Calculations on tetrakis(dimethylamido)hafnium adsorbed on a full inhibitor layer of benzenethiol (bound by PhSH → C6H5S* + ½ H2; 2.0 per nm²), less one molecule per cell, on pristine W(110) (A = 1.48 nm², P = 10 Pa) with transition-state theory on rev-vdW-DF2//r2SCAN+rVV10 (remark: not checked against measurements; with estimated vibrations) yield a log10 of the fractional coverage of physisorbed or chemisorbed intact molecules in equilibrium with the gas at 250 °C, not counting reactions of -1.1.
Calculations on the reaction HfCp(NMe2)3 → Hf(C5H5)(NMe2)2* + NMe2* (HfCp(NMe2)3 = (cyclopentadienyl)tris(dimethylamido)hafnium) at a full inhibitor layer of 1-octanethiol (bound by OctSH → C8H17S* + ½ H2; 5.7 per nm²), less one molecule per cell, on pristine Ru(0001) (1.57 nm² surface unit cell) with r2SCAN+rVV10 (remark: not checked against measurements; from a constrained structure, not a true saddle; the inhibitors move aside, over an unknown barrier; the reference layer relaxed to a lower form) yield a transition-state energy referenced to the reactants at infinite separation of 5.20 eV, an energy barrier with respect to the adsorbed state of 5.80 eV and a ΔE‡ shift of the TS level by the inhibitor (inhibited − uninhibited, best site on each) of 7.69 eV.
Calculations on the reaction Ru(dmbd)(CO)3 → Ru(dmbd)(CO)2* + CO (Ru(dmbd)(CO)3 = tricarbonyl(2,3-dimethylbutadiene)ruthenium) on m-HfO₂(1̄11) with surface chlorine in both bridging (6.9 nm⁻²) and terminal (2.3 nm⁻²) positions (1.31 nm² surface unit cell) with r2SCAN+rVV10 (remark: includes the strain of a crowded layer) yield a Bader atomic charge of the Cl atom taking part in the reaction, at the transition state of -0.68 e, a Bader atomic charge of the Ru atom taking part in the reaction, at the transition state of 0.83 e and a Bader atomic charge of the C atom taking part in the reaction, at the transition state of 1.11 e.
Calculations on Mo(CO)6 adsorbed on a full inhibitor layer of trimethoxy(phenyl)silane (bound by SiPh(OMe)3 → SiC8H11O2* + CH3O*; 1.1 per nm²), less one molecule per cell, on TiN(100) (clean surface) (1.78 nm² surface unit cell) with optB88-vdW//r2SCAN+rVV10 (remark: not checked against measurements; its electronic state is in doubt) yield a molecular ΔE_ads (negative for binding) of -1.74 eV.
Calculations on bis(cyclopentadienyl)ruthenium adsorbed on α-cristobalite SiO2(101) with 4.9 single silanols per nm² (1.63 nm² cell) with optB88-vdW//r2SCAN+rVV10 (remark: not checked against measurements) yield a molecular ΔE_ads (negative for binding) of -0.93 eV.
Calculations on the reaction Al(iBu)3 → Al(iBu)2* + iBu* (Al(iBu)3 = triisobutylaluminium) at a full inhibitor layer of aniline (bound by aniline → C6H6N* + ½ H2; 2.6 per nm²) on pristine Mo(110) (A = 1.54 nm², P = 10 Pa) with transition-state theory on optB88-vdW//r2SCAN+rVV10 (remark: not checked against measurements; from a constrained structure, not a true saddle; the final products' energy is unknown; with estimated vibrations) yield a log10 of the net turnover frequency in s⁻¹ at 150 °C, neglecting competing reactions of -35.8, a log10 of the net turnover frequency in s⁻¹ at 250 °C, neglecting competing reactions of -29.6 and a log10 of the net turnover frequency in s⁻¹ at 350 °C, neglecting competing reactions of -25.4.
With transition-state theory on optB88-vdW//r2SCAN+rVV10, we obtain for Mo(CO)6 adsorbed on a full inhibitor layer of trimethoxy(phenyl)silane (bound by SiPh(OMe)3 + H* → SiC8H11O2* + CH4O; 1.8 per nm²), less one molecule per cell, on OH-terminated amorphous Al₂O₃ (7.2 OH nm⁻²) (A = 1.11 nm², P = 10 Pa) (remark: not checked against measurements; one patch of a glass that a learned potential made; the slab has a lower form; with estimated vibrations) a log10 of the fractional coverage of physisorbed or chemisorbed intact molecules in equilibrium with the gas at 250 °C, not counting reactions of -4.1.
Calculations on the reaction Ru(EtCp)2 → C14H17Ru* + H* (by C-H scission; Ru(EtCp)2 = bis(ethylcyclopentadienyl)ruthenium) at a full inhibitor layer of butanethiol (bound by BuSH → C4H9S* + ½ H2; 6.5 per nm²) on NiAl(110) (clean surface) (0.92 nm² surface unit cell) with r2SCAN+rVV10 (remark: not checked against measurements; a surface atom is drawn up, over an unknown barrier; an inhibitor lifts off the surface, over an unknown barrier; from a constrained structure, not a true saddle; includes a rearrangement of the surface; its electronic state is in doubt) yield a transition-state energy referenced to the reactants at infinite separation of 2.89 eV and a ΔE‡ shift of the TS level by the inhibitor (inhibited − uninhibited, best site on each) of 3.04 eV.
Calculations on RuO4 adsorbed on a full inhibitor layer of butyl(dimethylamino)dimethylsilane (bound by SiMe2(nBu)(NMe2) → SiC8H20N* + ½ H2; 1.3 per nm²) on pristine Cu(111) (1.48 nm² surface unit cell) with transition-state theory on rev-vdW-DF2//r2SCAN+rVV10 (remark: not checked against measurements; with estimated vibrations) yield an Arrhenius activation energy for molecular desorption (250 °C) of 2.99 eV, a log10 of the rate coefficient for molecular desorption in s⁻¹ at 150 °C of -18.7, a log10 of the rate coefficient for molecular desorption in s⁻¹ at 250 °C of -11.8 and a log10 of the rate coefficient for molecular desorption in s⁻¹ at 350 °C of -7.2.
Calculations on the reaction MoH2(C5H5)* + H2 → MoH3(C5H5)* + H* (with that H on an atom that held the fragment) on amorphous Si3N4 with 4.3 NH2 and 4.3 NH per nm², carrying the product of N-H* + MoCp2H2 → N-MoH2(C5H5)* + CpH (1.16 nm² surface unit cell) with r2SCAN+rVV10 (remark: not checked against measurements; its edge-sharing tetrahedra may be unusually reactive; one patch of a glass that a learned potential made; the slab has a lower form) yield a transition-state energy referenced to the reactants at infinite separation of 0.55 eV and an adsorbed-product state energy with respect to the isolated reactants of -0.09 eV.
Calculations on the reaction MoCl5 → MoCl4* + Cl* at a full inhibitor layer of acetic acid (bound by AcOH + OH* → C2H3O2* + H2O; 4.1 per nm²) on amorphous MoO₃ with an OH density of 4.1 nm⁻², as a model of native Mo oxide (1.46 nm² surface unit cell) with optB88-vdW//r2SCAN+rVV10 (remark: not checked against measurements; a structure isn't fully relaxed; from a constrained structure, not a true saddle; may be too low, as electrons probably enter the slab's coarsely sampled conduction band; one patch of a glass that a learned potential made; the reference layer relaxed to a lower form; the top may be a constrained point on the way into the layer) yield a transition-state energy referenced to the reactants at infinite separation of -0.71 eV and a ΔE‡ shift of the TS level by the inhibitor (inhibited − uninhibited, best site on each) of 0.16 eV.